RPBE//rev-vdW-DF2 predicts that an adlayer of CHC on Si-terminated hexagonal MoSi2(10-11) (1.07 nm² cell) (remark: not checked against measurements; the surface itself rearranges) has a mean formation energy per adsorbate (8.4 per nm², against CH4(g) and H2(g)) of 3.85 eV, a mean formation energy per adsorbate (9.4 per nm², against CH4(g) and H2(g)) of 3.97 eV, a mean formation energy per adsorbate (12.2 per nm², against CH4(g) and H2(g)) of 4.19 eV and a mean formation energy per adsorbate (14.1 per nm², against CH4(g) and H2(g)) of 4.48 eV.
r²SCAN with semicore states gives a Zn atom (bonded to 4 O at 1.93 to 2.13 Å) (the lower in coupling of 2 such) in amorphous InGaZnO4 cooled from the melt at 3 K/ps (defect-free, quenched sample 2) (remark: such values missed their lab check; a learned potential made the glass) a quadrupole coupling C_Q of ⁶⁷Zn of 23.0 MHz.
rev-vdW-DF2//r²SCAN+rVV10 gives the reaction C5HF6O2* + H2 → Hhfac + H* at a full inhibitor layer of hexafluoroacetylacetone (enol) (bound by Hhfac → C5HO2F6* + ½ H2; 2.0 per nm²) on bare W(110) surface (1.48 nm² cell) (remark: r2SCAN+rVV10 missed its lab check on layers' densities and losses; the adsorbed molecule has a nearly broken bond) an activation barrier (from the adsorbed state) of 1.27 eV.
r²SCAN+rVV10//rev-vdW-DF2 gives the Rh(211) surface step EtC₅H₄(a) + O(a) → cyclo[C(CHCH3)CHCHCHCH](a) + OH(a) (remark: the same calculation in rev-vdW-DF2 missed its lab check; the slab's lower magnetic state isn't used) an activation barrier from the separately adsorbed reactants of 1.09 eV.